Simulation summary

crystal & case & theory & remark & result \\
\hline
Pm$\bar{3}$m SrTiO$_3$(100)/Fd$\bar{3}$m Ge(100) & - & r²SCAN+rVV10 with HSE06 band edges & this method missed its lab check & valence offset (film less substrate) -3.10 eV; conduction offset (film less substrate) -0.44 eV \\
TiC contact, (111) face, on the (000$\bar{1}$) face of 4H-SiC, with germanium on silicon sites at the interface & at a coverage of 3.05 × 10¹⁴ atoms cm⁻² & r²SCAN & the cell has a built-in field; an idealized interface; this method failed its lab check on Si and Ge & electron barrier 0.40 eV; hole barrier 2.20 eV \\